Computed values

| compound | symmetry | system | theory | remark | surface energy σ [J/m²] |
|---|---|---|---|---|---|
| La3Ni2Si3 | Cmcm | (110) surface, 7.6 Å film | N12 | doubtful: it includes the strain energy of another functional's geometry | 1.37 |
| MoUC$_{2}$ | Pnma | (001) surface plane, d$_{slab}$ = 16.5 Å | SG4 | doubtful: it includes the strain energy of another functional's geometry | 3.36 |
| Pb$_{2}$MgS$_{3}$ | Immm | (100) surface plane, d$_{slab}$ = 7.9 Å | DFT-LDA | doubtful: it includes the strain energy of another functional's geometry | 0.66 |
| Cu$_{5}$Pt$_{6}$As | Immm | (001) surface plane, d$_{slab}$ = 11.8 Å | BEEF-vdW | doubtful: it includes the strain energy of another functional's geometry | 1.74 |
| Ni$_{2}$SrSi$_{2}$N | I4/mmm | (100) surface plane, d$_{slab}$ = 3.8 Å | DFT (PBEsol) | - | 1.53 |
| Al$_{4}$Ag$_{5}$ | I4/mmm | (100) surface plane, d$_{slab}$ = 8.7 Å | r2SCAN meta-GGA | - | 1.05 |
| BiSn$_{2}$Sr$_{2}$ | Cmmm | (110) surface plane, d$_{slab}$ = 8.7 Å | r2SCAN+SOC | doubtful: it includes the strain energy of another functional's geometry | 0.56 |
| TiPSe | Immm | (001) surface plane, d$_{slab}$ = 12.0 Å | r2SCAN meta-GGA | - | 1.44 |
| AuCaSr$_{2}$ | Pnma | (010) surface plane, d$_{slab}$ = 10.3 Å | DFT (PBEsol) | - | 0.47 |
| CrSi2-type NbGe$_{2}$ | - | (0001) surface plane, d$_{slab}$ = 6.8 Å | r2SCAN meta-GGA | - | 1.92 |
| IrCs$_{2}$Cl$_{4}$Br$_{2}$ | I4/mmm | (100) surface plane, d$_{slab}$ = 7.4 Å | r2SCAN meta-GGA | - | 0.13 |
| Pd$_{3}$Fr$_{2}$Te$_{4}$ | Fmmm | (110) surface plane, d$_{slab}$ = 6.0 Å | HSE06 hybrid DFT | doubtful: it includes the strain energy of another functional's geometry | 0.46 |
| Pt$_{3}$La$_{3}$Ge | P-1 | (010) surface plane, d$_{slab}$ = 10.9 Å | r2SCAN+SOC | doubtful: it includes the strain energy of another functional's geometry | 0.79 |
| TaZrC$_{2}$ | C2/m | (010) surface plane, d$_{slab}$ = 8.0 Å | DFT (PBEsol) | - | 3.52 |
| Ti3B4 | Immm | (010) surface, 8.1 Å film | PET-OMAD-S (machine-learned potential) | - | 3.63 |
| (001) orthorhombic Ti3MoIr surface | Cmcm | 4.4 Å film | HSE06 hybrid DFT | doubtful: it includes the strain energy of another functional's geometry | 2.35 |
| orthorhombic V$_{2}$O$_{5}$ | Pmmn | (100) surface plane, d$_{slab}$ = 3.5 Å | HISS | doubtful: it includes the strain energy of another functional's geometry | 0.44 |
| Pt$_{8}$Ir | I4/mmm | (110) surface plane, d$_{slab}$ = 11.7 Å | r2SCAN+SOC | - | 1.99 |
| Ga$_{4}$CuY$_{5}$ | P4/mmm | (110) surface plane, d$_{slab}$ = 9.8 Å | r2SCAN+SOC | doubtful: it includes the strain energy of another functional's geometry | 1.07 |
| Ag2AlF5 | Immm | (010) surface, 14.0 Å film | r2SCAN meta-GGA | - | 0.68 |
| Bi$_{2}$AuY | P4/nmm | (100) surface plane, d$_{slab}$ = 9.2 Å | r2SCAN meta-GGA | doubtful: it includes the strain energy of another functional's geometry | 0.64 |
| YBiO4 | C2/c | (010) surface, 16.6 Å film | r2SCAN+D3(BJ) | - | 1.62 |
| Ga$_{2}$PdRu | P4/mmm | (110) surface plane, d$_{slab}$ = 6.5 Å | r2SCAN meta-GGA | - | 1.43 |
| NaRbO | P4/nmm | (100) surface plane, d$_{slab}$ = 8.1 Å | PET-MAD-S 1.6 (machine-learned potential) | - | 0.38 |
| Cu$_{2}$Sr$_{3}$Ge$_{3}$ | Cmcm | (010) surface plane, d$_{slab}$ = 11.4 Å | AM05 | doubtful: it includes the strain energy of another functional's geometry | 0.83 |
| VAl$_{2}$O$_{5}$ | Cmcm | (010) surface plane, d$_{slab}$ = 9.3 Å | MACE-MPA-0 (machine-learned potential) | - | 1.03 |
| Y$_{4}$Ge$_{2}$N | I4/mmm | (001) surface plane, d$_{slab}$ = 15.1 Å | SevenNet-0 (machine-learned potential) | - | 0.56 |
| Cu$_{2}$Ni$_{3}$Co | P3m1 | (11-20) surface plane, d$_{slab}$ = 4.9 Å | EAM (force field) | - | 1.96 |
| CuBiS2 | Fdd2 | (100) surface, 7.6 Å film | HSE06 hybrid DFT | - | 0.08 |
| orthogersdorffite (NiAsS) | - | (010) surface plane, d$_{slab}$ = 11.2 Å | DFT (PBEsol) | doubtful: a label or description may not fit the structure that was computed | 0.81 |
| SnIn$_{4}$ | P4/nbm | (100) surface plane, d$_{slab}$ = 12.9 Å | HSE06 hybrid DFT | doubtful: it includes the strain energy of another functional's geometry | 0.50 |
| Ni$_{3}$Ti$_{2}$ | Cmcm | (001) surface plane, d$_{slab}$ = 4.3 Å | MACE-MPA-0 (machine-learned potential) | - | 1.58 |